Q: What does r2SCAN with spin-orbit coupling, by independent particles and with the shift to HSE06's gap, at long wavelengths give for KCaSiO3(OH) in P21 (gap: HSE06, wavelength: 589, thickness: 500)?
A: The static refractive index (independent-particle approximation with spin-orbit coupling) is 1.616 and the long-wavelength birefringence in the independent-particle approximation with spin-orbit coupling is 0.017.

Task: estimate the r2SCAN with spin-orbit coupling, by independent particles and with the shift to HSE06's gap, at long wavelengths result for Cs2Mg2Te3 in C2/m (gap: HSE06, wavelength: 589, thickness: 500).
Answer: static refractive index (independent-particle approximation with spin-orbit coupling) 2.15 and long-wavelength birefringence in the independent-particle approximation with spin-orbit coupling 0.014

Q: What does r2SCAN with spin-orbit coupling, by independent particles and with the shift to HSE06's gap, at long wavelengths give for Sr3Ga2O6 in I4/mmm (gap: HSE06, wavelength: 589, thickness: 500)?
A: The static refractive index (independent-particle approximation with spin-orbit coupling) is 1.887 and the long-wavelength birefringence in the independent-particle approximation with spin-orbit coupling is 0.040.